First-principles data

H bound to the N vacancy in N5Ta4 [I4/m] (minimum-energy V_N site, H neighbors: 5 Ta) was studied in r²SCAN+rVV10 on rescaled r²SCAN geometries (remark: not checked against measurements), where its interstitial H–vacancy binding energy without zero-point correction (positive = attractive) equals 1.44 eV and its zero-point-corrected vacancy binding energy E_bind of interstitial H (ZPE from r2SCAN, positive when binding is favorable) equals 1.58 eV. H bound to the Ni vacancy in NiSi2 [Fm-3m] (H coordinated by 2 Si) was studied in RPBE on rescaled r²SCAN geometries (remark: not checked against measurements), where its interstitial H–vacancy binding energy without zero-point correction (positive = attractive) equals 0.68 eV and its zero-point-corrected vacancy binding energy E_bind of interstitial H (ZPE from r2SCAN, positive when binding is favorable) equals 0.65 eV.